Calculated properties

Tl4SI2 (Pbam) by DFT-HSE06 => calculated minimum direct energy gap 1.79 eV
BaCdSbF (P4/nmm) by DFT-HSE06 => calculated minimum direct energy gap 0.87 eV